Computed values

Formula & Symmetry & Case & Theory & Mean atomic volume [Å³ per atom] \\
\hline
Ti3C2As & P63/mmc, no. 194 & (10-10) biaxial strain, ε = -1% & DFT-PBEsol & 11.8 \\